First-principles data

Q: What does DFT (PBE) give for LaFe3Si2 (space group P6/mmm) (-2.4% biaxial strain in the (0001) plane)?
A: The atomic volume is 15 Å³/atom.

Q: What does DFT (r2SCAN) give for Sn2CGe (space group P-6m2)?
A: The N(E) within ~0.2 eV of E_F is 0.607 states/eV per atom.

Q: What does PBE+D4 give for AlN (space group Fm-3m) (-1.6% equibiaxial strain in (111))?
A: The minimum optical phonon frequency ω_min at the Γ point (imaginary modes negative) is 511.7 1/cm.

Q: What does DFT (PBEsol) give for SnGeTe2 (space group R-3m) (+2.4% biaxial strain in the (0001) plane)?
A: The minimum optical phonon frequency ω_min at the Γ point (imaginary modes negative) is -61.71 1/cm.

Q: What does DFT (LDA) give for Ge5Sn (space group P3m1) (remark: doubtful: it includes the strain energy of another functional's geometry)?
A: The ΔH_f is 0.0 eV/atom.

Q: What does PBE+D3(BJ) give for Mg4SSeTe2 (space group Amm2) (remark: doubtful: it includes the strain energy of another functional's geometry)?
A: The total energy with respect to the Pmm2-ordered phase is 5.283 meV/atom.

Q: What does DFT (PBE) give for Na2H2SbBr (space group Pm)?
A: The ⟨d⟩ from the Br site to its 5 NNs is 3.088 angstrom.

Q: What does DFT (PBEsol) give for D022 Pd3V (space group I4/mmm) (+2.4% (001) biaxial strain, out-of-plane dimension fixed)?
A: The net spin moment is 0.1 μB/atom.

Task: estimate the PET-MAD-S 1.6 (machine-learned potential) result for NbAuCGe (space group R3m).
Answer: bulk modulus 123 GPa

Task: estimate the r²SCAN+rVV10 result for Nb2Ta8Si5 (space group C2/m).
Answer: calculated E_g 0.0 eV

Task: estimate the rev-vdW-DF2 result for PbSiAs2 (space group R3m).
Answer: atomic volume 29 Å³/atom

Q: What does DFT (PBEsol) give for CdO (space group P4_2/mnm)?
A: The minimum optical phonon frequency ω_min at the Γ point (imaginary modes negative) is 24.49 1/cm.

Q: What does DFT (PBE) give for SnTiSrBaO6 (space group F-43m)?
A: The atomic volume is 14 Å³/atom.

Q: What does DFT (PBE) give for GaInNAs (space group R3m)?
A: The ΔH_f is 0.0 eV/atom.

Q: What does DFT (PBE) give for ScGe2TaO8 (space group I-4) (on the lattice of ScZr2TaO8)?
A: The mean nearest-neighbour (NN) spacing is 1.906 angstrom and the mean distance between the Ge site and its first-shell neighbors is 2.175 angstrom.

Q: What does DFT (PBEsol) give for NaLi2F3 (space group P2/m)?
A: The ΔH_f is -2.8 eV/atom.